DFT results

Formula	Space group	Case	Functional	Calculated minimum vertical band gap [eV]	experiment
SnSiO4	Cmmm	(010) surface, 6.4 Å film	HSE06@PBE	3.499	-
wurtzite zinc monoselenide	P63mc, hexagonal	-	HSE06+D3(BJ)	2.578	band gap = 2.8 eV (wurtzite, 0 K, direct)
orthorhombic GeSiO4 (100) surface	Pmn21, orthorhombic	8.4 Å film	HSE06@PBE	2.978	-
orthorhombic SiGe (100) surface	Pmma, orthorhombic	5.9 Å film, hydrogen-capped	HSE06@PBE	2.189	-
cubic dimagnesium germanide (111) surface	-	14.7 Å film	HSE06+D3(BJ)	1.400	bulk Mg2Ge (Fm-3m): smallest direct gap = 1.64 eV
trigonal Cs2PdC2 (cesium palladium carbide)	P-3m1, trigonal	(11-20) surface plane, 8.6 Å film	hybrid DFT (HSE06)	1.933	-
CdI2-type stannic selenide	-	free-standing 2D crystal, 3 layers	hybrid DFT (HSE06)	1.571	bulk SnSe2 (CdI2 type, P-3m1): smallest direct gap = 1.97 eV (single crystal, 77 K, allowed direct transitions, optical absorption edge)
CuPt-ordered GaAlAs2	R3m	(11-20) surface, 16.0 Å film	HSE06@PBE	1.836	-
B3 magnesium monoxide (110) surface	-	11.2 Å film	HSE06@PBE	4.810	bulk MgO (Fm-3m): band gap = 7.83 eV
monoclinic AuTlI4 (gold thallium iodide)	P21/c, monoclinic	-	HSEsol	0.701	-
diamond cubic elemental silicon	Fd-3m, cubic	-	HSE06@PBE	3.291	smallest direct gap = 3.4 eV (298 K, at Γ)
B1 muriate of potash	-	-	hybrid DFT (HSE06)	6.417	band gap = 8.2 eV
trigonal tin(IV) oxide (0001) surface	P3221, trigonal	10.4 Å film	DFT (PBE)	1.829	SnO2 (P42/mnm): band gap = 3.6 eV (n-type)
β-trigermanium tetranitride (0001) surface	P63/m, hexagonal	7.7 Å film	PBE0@PBE	2.809	-
monoclinic In3GaSe3S	Pm, monoclinic	free-standing 2D crystal, 2 layers	HSE06@PBE	1.812	-
orthorhombic K2AgTaS4 (potassium silver tantalum sulfide)	Fddd, orthorhombic	(010) surface plane, 13.5 Å film	DFT (PBE)	1.995	-
orthorhombic aluminum orthoniobate (010) surface	Pbcn, orthorhombic	16.9 Å film	DFT (PBE)	2.707	-
GaSe	P-6m2	sheet, 2 layers	HSE06@PBE	2.273	bulk GaSe (ε, P-6m2): smallest direct gap = 2.03 eV (single crystal, optical absorption)
rock-salt burnt lime (110) surface	Fm-3m, cubic	6.8 Å film	DFT (PBE)	2.245	bulk CaO (NaCl structure, Fm-3m): smallest direct gap = 6.88 eV (2 K, at X)
rhombohedral CdHgZn3S5 (cadmium mercury zinc sulfide)	R3m, rhombohedral	(11-20) surface plane, 5.9 Å film	rev-vdW-DF2	1.787	-
rhombohedral InAlAsSb (11-20) surface	R3m, rhombohedral	8.7 Å film	PBE+D3	1.086	-
tetragonal GaAl2P3 (gallium aluminum phosphide)	I-4m2, tetragonal	(100) surface plane, 5.8 Å film	HSE06@PBE	1.357	-
tetragonal Zn5S2Se2Te	I-4m2, tetragonal	-	DFT (PBE)	1.008	-
monoclinic In2Ga2Se3Te	Pm, monoclinic	-	r²SCAN+rVV10	0.613	-